Computed values

With r²SCAN on HSE06 geometries, we obtain for a V_{Al} center in sapphire (alumina) (spin-2 center in the +3 charge state, symmetry close to C1) (remark: a lower, rearranged state exists; the state is in doubt; the ground state is unsure) a net spin on all the Al atoms of -0.06 electrons and a net spin on all the O atoms of 4.06 electrons.